L12 Rh<sub>3</sub>Ta by r2SCAN -> average linear coefficient of thermal expansion (CTE) at 100 K 5.0 10⁻⁶/K, average linear coefficient of thermal expansion (CTE) at 200 K 7.0 10⁻⁶/K, average linear coefficient of thermal expansion (CTE) at 300 K 7.5 10⁻⁶/K, average linear coefficient of thermal expansion (CTE) at 400 K 7.7 10⁻⁶/K, average linear coefficient of thermal expansion (CTE) at 500 K 7.8 10⁻⁶/K, average linear coefficient of thermal expansion (CTE) at 700 K 7.9 10⁻⁶/K